rSCAN run on bismuth tellurium chloride, two-dimensional structure finished: E_vac − E_CBM = 4.21 eV
PBE run on BiSbS3, sheet, +0.8% biaxial strain in its plane (remark: doubtful) finished: E_vac − E_CBM = 5.28 eV
PBE run on AlFeCrSb in P2₁ finished: cell length a = 4.917 Å, lattice parameter b = 5.055 Å, c = 4.946 Å, density = 6.933 g/cm3, average nearest-neighbour interatomic distance = 2.544 Å, β (conventional cell) = 90.37 degrees
PBE run on AgCo in Pm-3m finished: mean atomic volume = 14.5 A^3/atom
PBEsol run on Co5Ni2Cu in P3m1, on the lattice of Co5Ag2Cu finished: average nearest-neighbour interatomic distance = 2.530 Å, ⟨d⟩ from the Ni site to its 12 NNs = 2.592 Å
PBEsol run on PdCo2RuGe2 in P-6m2 finished: magnetic moment = 0.37 μB/atom
PBEsol run on GaAlO₃ in R3c finished: hole eff. mass (directional harmonic avg.) = 1.477 m0
PET-MAD-S 1.6 (machine-learned potential) run on cubic BAs in F-43m finished: K0 = 129 GPa [experiment: bulk modulus 148 GPa (cubic)]
LDA run on GaCuF₄ in R-3m finished: max. atomic spin moment ms = 0.073 Bohr magnetons
LDA run on ordered Sc₀.₅Al₀.₅N in P3m1, under 3 GPa pressure finished: calculated minimum direct band gap = 3.103 eV
WC run on NiTi₅BSi₂ in Amm2, -1% (001) biaxial strain finished: D(E) averaged from about 0.2 eV below to about 0.2 eV above EF = 0.942 states/eV per atom, strain energy = 2.287 meV/atom, half-trace of the in-plane stress tensor (compression negative) = -2.913 GPa
r2SCAN run on Hg₃Se₂Te in P3m1 finished: density = 7.797 g/cm3, average nearest-neighbour interatomic distance = 2.700 Å, cell length a = 4.467 Å, c = 10.94 Å, ⟨d⟩ from the Hg site to its 4 NNs = 2.737 Å
PBE run on Al₂Ni₃ in P4/mmm, +0.75% (001) biaxial strain finished: D(E) averaged from about 0.2 eV below to about 0.2 eV above EF = 0.672 states/eV per atom, spin polarization near the Fermi level = -11.23 %
PBEsol run on cubic titanium monoboride, fixed TiC cell finished: K0 = 298 GPa
MACE-MPA-0 (machine-learned potential) run on ordered NbAs₀.₅P₀.₅ in Imm2, -1% (100) biaxial strain finished: mean atomic volume = 16.3 A^3/atom
Stillinger-Weber (force field) run on ordered ZnSe₀.₅Te₀.₅ in R3m, +2.4% (0001) biaxial strain finished: strain energy = 12.38 meV/atom, half-trace of the in-plane stress tensor (compression negative) = 3.003 GPa